1. bare TiN(100) surface, surface Ti atom (bonded to 5 N, and to O of the adsorbate; 0.1 Å below the adsorbate-free surface's top heavy atom) beside intact adsorbed HCOOH, adsorbed at an areal density of 0.86/nm²: PBEsol ΔSCF on r2SCAN+rVV10 geometries (remark: its lab check passed, but had no case like this; its calibration, in a metal, may not carry over; at best metastable, as a reacted form is lower) Fermi-referenced Ti 2p3/2 XPS binding energy calibrated to a single measured peak 454.91 eV